First-principles data

Within r²SCAN+D4, BeZn₄Se₃Te₂ [No. 44] is found to have a relative permittivity ε_r (electronic contribution, averaged over directions) of 6.859 and a directionally averaged long-wavelength refractive index of 2.619.